Computed values

compound & case & theory & remark & binding energy of occupied level 9 (counted from the highest, with levels of like energy grouped) [eV] & binding energy of occupied level 10 (counted from the highest, with levels of like energy grouped) [eV] & binding energy of occupied level 11 (counted from the highest, with levels of like energy grouped) [eV] & binding energy of occupied level 12 (counted from the highest, with levels of like energy grouped) [eV] \\
\hline
gaseous Se(SMe)2 & name: bis(methanethiolato)selenium & G0W0@ωB97X-D3(BJ)//ωB97X-D3(BJ) & not checked against measurements & 20.6 & 22.7 & 24.3 & 25.1 \\